OH-terminated amorphous HfO2 (6.7 OH nm⁻²), diethylzinc adsorbed, 1.19 nm² supercell | r²SCAN+rVV10 (remark: one patch of a glass that a learned potential made) | minimum Zn(molecule)–Hf(surface) distance 3.29 angstrom | adsorbate net charge from Bader analysis -0.04 e